First-principles data

Formula & Symmetry & System & Theory & Remark & ²⁷Al isotropic hyperfine coupling constant [MHz] & ²⁷Al anisotropic hyperfine constant b (A∥ = a + 2b) [MHz] \\
\hline
wurtzite AlN & P63mc & Ca on Al's site next to Ga on Al's site, charge 0, spin 1/2, about C1 symmetry, nucleus: Al with 4 N at 1.86 to 1.90 Å, 1.9 Å from the atom with the most spin & DD-PBE0 on HSE06 geometries & the isotropic part lacks core polarization & -27.3 & 0.84 \\
sapphire (aluminium oxide) & - & Ga_Al-N_O, charge 0, spin 1/2, about C1 symmetry, nucleus: Al with 5 O at 1.86 to 2.00 Å and 1 N at 1.89 Å, 1.89 Å from the atom with the most spin & DD-PBE0 on HSE06 geometries & the isotropic part lacks core polarization & -22.7 & 1.48 \\